Calculated properties

Q: What does hybrid DFT (HSE06) give for Al substituting for La paired with the H interstitial in A-type lanthanum(III) oxide (charge 0, spin 1/2, about C1 symmetry, nucleus: La with 7 O at 2.33 to 2.75 Å, 3.86 Å from the atom with the most spin) (remark: this charge is never the stable one; the cell is far too small for this state; the isotropic part lacks core polarization)?
A: The A_iso(¹³⁹La) is 23.2 MHz and the anisotropic ¹³⁹La hyperfine coupling constant b (A∥ = a + 2b) is -0.36 MHz.